r²SCAN+rVV10 gives CaIr2GaAl (space group P4/nmm) a theoretical density of 9.80 g/cm3, a cohesive energy of the solid of 5.63 eV/atom and a Fermi-level density of states of 0.231 per eV per atom.

DFT (r2SCAN) gives Ag5GaSi2O8 (space group P-4) a theoretical density of 6.05 g/cm3, an energy above the lowest-energy combination of other phases of 58 meV/atom and a cohesive energy of the solid of 4.55 eV/atom.

DFT (r2SCAN) gives trigonal Sc27GeN24 (space group P3m1) a theoretical density of 4.24 g/cm3, an energy above the lowest-energy combination of other phases of 23 meV/atom, a cohesive energy of the solid of 6.42 eV/atom and a Fermi-level density of states of 0.14 per eV per atom.

r²SCAN+rVV10 predicts that monoclinic Ga3Zn5MgSb3N12 (space group Pc) has a theoretical density of 6.09 g/cm3, an energy above the lowest-energy combination of other phases of 0 meV/atom and a cohesive energy of the solid of 3.84 eV/atom.

r²SCAN+rVV10 predicts that HgBeO2 (space group I-4m2) has a theoretical density of 8.42 g/cm3, an energy above the lowest-energy combination of other phases of 269 meV/atom and a cohesive energy of the solid of 4.05 eV/atom.

DFT (r2SCAN) predicts that tetragonal ScCu4Ba2O3 (space group I4/mmm) has a theoretical density of 6.22 g/cm3, an energy above the lowest-energy combination of other phases of 52 meV/atom, a cohesive energy of the solid of 5.00 eV/atom and a Fermi-level density of states of 0.16 per eV per atom.

DFT (r2SCAN) gives Zn3V2O8 (space group P4332) a theoretical density of 4.91 g/cm3, an energy above the lowest-energy combination of other phases of 14 meV/atom and a cohesive energy of the solid of 4.94 eV/atom. In the lab, Zn3V2O8 (Cmce) shows a density of 5000 kg/m³.

DFT (r2SCAN) gives cubic Al2Ni20VB6 (space group F-43m) a theoretical density of 8.00 g/cm3, a cohesive energy of the solid of 5.26 eV/atom and a Fermi-level density of states of 0.542 per eV per atom.

DFT (r2SCAN) gives Ba2FeTiO6 (space group I4/mmm) a theoretical density of 6.19 g/cm3, an energy above the lowest-energy combination of other phases of 60 meV/atom and a cohesive energy of the solid of 5.82 eV/atom.

DFT (r2SCAN) predicts that trigonal Cu3Ag4Lu7S14 (space group P3) has a theoretical density of 6.43 g/cm3, an energy above the lowest-energy combination of other phases of 20 meV/atom and a cohesive energy of the solid of 4.88 eV/atom.

DFT (r2SCAN) predicts that rhombohedral Ca3SiO5 (space group R3m) has a theoretical density of 3.09 g/cm3, an energy above the lowest-energy combination of other phases of 52 meV/atom and a cohesive energy of the solid of 6.04 eV/atom. Experiment gives it a density of 3.224 g/cm³ (hexagonal).

r²SCAN+rVV10 predicts that trigonal Zr2SbSe6 (space group P-31m) has a theoretical density of 5.46 g/cm3, an energy above the lowest-energy combination of other phases of 62 meV/atom, a cohesive energy of the solid of 4.52 eV/atom and a Fermi-level density of states of 0.32 per eV per atom.